Simulation summary

r2SCAN+rVV10 run on dimerized Si(100)-(2×1) with one terminal Si-Cl bond per dimer atom, etch step (*Si)2(*SiCl)SiCl + H2O(g) → (*Si)2SiCl(OH) + *SiHCl (H2O breaking the Si-Si dimer bond), supercell cross-section 1.18 nm² finished: length of the new silicon–oxygen bond in the reaction product = 1.65 Å, length of the new silicon–hydrogen bond in the reaction product = 1.50 Å
r2SCAN+rVV10 run on Si3N4(0001) (β phase) covered by NH2 at 6.0 per nm² and NH at 6.0 per nm², etch step (*N)2(*NH)SiF + H2O(g) → (*N)2SiF(OH)···*NH2 (H2O adding across the Si-N back bond (to *NH)), 1.50 nm^2 surface supercell finished: r(Si–O) for the newly formed bond, product = 1.73 Å, r(N–H) for the newly formed bond, product = 1.02 Å
r2SCAN+rVV10 run on OH-terminated a-SiO2, 4.1 OH/nm², etch step (*O)2SiF(OH) + H2O(g) → (*O)SiF(OH)2 + *OH (H2O breaking the Si-O back bond), site with one Si atom initially bonded to one F (1.59 Å) and three O (1.59, 1.61, 1.63 Å), 1.45 nm² surface cell (remark: one patch of a glass that a learned potential made; one site of one small amorphous model; the reference surface relaxed to a lower form; the surface is metastable, as it has a lower form) finished: r(Si–O) for the newly formed bond, product = 1.61 Å, r(O–H) for the newly formed bond, product = 0.96 Å
r2SCAN+rVV10 run on amorphous HfO2 film surface with an areal OH density of 6.7/nm², reaction O-H* + SiMe3Cl → O-SiMe3* + HCl (SiMe3Cl = chlorotrimethylsilane), simulation cell cross-section 1.19 nm² (remark: one patch of a glass that a learned potential made) finished: d_Si-O (new bond, product state) = 1.64 Å